Simulation summary

r2SCAN+rVV10 run on Ge(111) with a single hydrogen atom chemisorbed on each first-layer germanium atom, etch step (*Ge)3GeH + HF(g) → (*Ge)3GeF + H2(g) (HF replacing H), supercell cross-section 1.25 nm² finished: Ge-F distance at the transition state (a bond that the reaction forms) = 2.18 Å, H-H distance at the transition state (a bond that the reaction forms) = 0.90 Å, F-H distance at the transition state (a bond that the reaction breaks) = 1.32 Å, Ge-H distance at the transition state (a bond that the reaction breaks) = 1.91 Å, lower bound on the transition state's imaginary frequency = 989 cm-1